At the PBEsol level, monoclinic TiMo3Ge8 (Pm, No. 6) shows a DOS within ~0.4 eV of E_F of 0.366 states/eV per atom.

At the PBEsol level, the zincblende GaP (110) surface (9.6 Å thick layer) shows a conduction band minimum below the vacuum level of 4.46 eV. Measurements on the (110) surface of GaP (F-43m) find an electron affinity of 3.45 eV (single crystal, (110) face, cleaved surface, approximate preliminary value, photoemission).

According to PBE, rhombohedral Sc5Ga3O12 (R3, No. 146) has an atomic volume of 11.2 Å³/atom.

At the CHGNet 0.3.0 (machine-learned potential) level, the monoclinic MnRhP4 (110) surface (P2/m, No. 10) (7.3 Å thick layer) shows an E_surf of 0.56 J/m^2.

According to PBE, a Fe dopant on a Mn site in a sheet of MnGa2S4 (1 out of 4) has a DOS within ~0.4 eV of E_F of 0.386 states/eV per atom, a spin polarization around the Fermi energy of -9.56 %, a net spin magnetisation per cell of 16.35 μB and a maximum spin magnetic moment on a single atom of 3.781 μB.

At the PBEsol level, the (11-20) surface of CdZnO2 (P3m1) (8.4 Å film) shows a valence band maximum below the vacuum level of 5.76 eV.

According to r²SCAN, a P dopant on an O site (next to 1 Si) in cubic ordered Mg2Sn0.5Si0.5O4 (F-43m, No. 216) (with 6.25% phosphorus) has a lattice parameter a of 8.504 Å, a mean dopant–nearest-neighbour distance of 2.110 Å and a volumetric strain based on volume per atom of 5.975 %.

According to r²SCAN, the monoclinic Al2Se3 (010) surface (Cc, No. 9) (6.7 Å thick layer) has a valence band maximum below the vacuum level of 6.16 eV.